First-principles data

With r2SCAN, we obtain for LuPtAs (P63/mmc) a σ_abs/V for a small spherical nanoparticle in water at λ = 400–700 nm of 16 μm²/μm³ and a σ_abs/V for a small spherical nanoparticle in water at λ = 700–1350 nm of 6.3 μm²/μm³. Calculations on Pd8Si2P (C2/m, No. 12) with r2SCAN yield a σ_abs/V for a small spherical nanoparticle in water at λ = 400–700 nm of 17 μm²/μm³ and a σ_abs/V for a small spherical nanoparticle in water at λ = 700–1350 nm of 6.2 μm²/μm³. Calculations on Ca2Cu4Ga3Ge (P-4m2, No. 115) with r2SCAN yield a σ_abs/V for a small spherical nanoparticle in water at λ = 400–700 nm of 28 μm²/μm³ and a σ_abs/V for a small spherical nanoparticle in water at λ = 700–1350 nm of 3.7 μm²/μm³. Calculations on TiIrPtZn (F-43m, No. 216) with r2SCAN yield a σ_abs/V for a small spherical nanoparticle in water at λ = 400–700 nm of 10 μm²/μm³ and a σ_abs/V for a small spherical nanoparticle in water at λ = 700–1350 nm of 6.3 μm²/μm³. Calculations on Pd5Cu4Au (P4/mmm) with r2SCAN yield a σ_abs/V for a small spherical nanoparticle in water at λ = 400–700 nm of 19 μm²/μm³ and a σ_abs/V for a small spherical nanoparticle in water at λ = 700–1350 nm of 5.1 μm²/μm³. Calculations on L10 PtZn (P4/mmm, No. 123) with r2SCAN yield a σ_abs/V for a small spherical nanoparticle in water at λ = 400–700 nm of 23 μm²/μm³ and a σ_abs/V for a small spherical nanoparticle in water at λ = 700–1350 nm of 4.8 μm²/μm³. With r2SCAN, we obtain for CaScAgIn (F-43m) a σ_abs/V for a small spherical nanoparticle in water at λ = 400–700 nm of 22 μm²/μm³ and a σ_abs/V for a small spherical nanoparticle in water at λ = 700–1350 nm of 10 μm²/μm³. With r2SCAN, we obtain for FeCoP (P-62m, No. 189) a σ_abs/V for a small spherical nanoparticle in water at λ = 400–700 nm of 12 μm²/μm³ and a σ_abs/V for a small spherical nanoparticle in water at λ = 700–1350 nm of 3.0 μm²/μm³. With r2SCAN, we obtain for SrPt6B4 (P-3m1, No. 164) a σ_abs/V for a small spherical nanoparticle in water at λ = 400–700 nm of 19 μm²/μm³ and a σ_abs/V for a small spherical nanoparticle in water at λ = 700–1350 nm of 8.9 μm²/μm³. Calculations on L12 FeNi3 (Pm-3m, No. 221) with r2SCAN yield a σ_abs/V for a small spherical nanoparticle in water at λ = 400–700 nm of 11 μm²/μm³ and a σ_abs/V for a small spherical nanoparticle in water at λ = 700–1350 nm of 4.0 μm²/μm³. Calculations on Ag3Te2Se4 (C2/m, No. 12) with r2SCAN+rVV10 yield a σ_abs/V for a small spherical nanoparticle in water at λ = 400–700 nm of 26 μm²/μm³ and a σ_abs/V for a small spherical nanoparticle in water at λ = 700–1350 nm of 6.4 μm²/μm³. Calculations on W3MoTe2Se4S2 (P3m1, No. 156) with r2SCAN+rVV10 yield a σ_abs/V for a small spherical nanoparticle in water at λ = 400–700 nm of 5.6 μm²/μm³ and a σ_abs/V for a small spherical nanoparticle in water at λ = 700–1350 nm of 0.70 μm²/μm³.